1. PtCuO₂ (#53): r2SCAN+U distance to the convex hull 0.0 meV atom⁻¹, mass density 10.21 g cm⁻³, DFT+SOC formation energy -0.732 eV atom⁻¹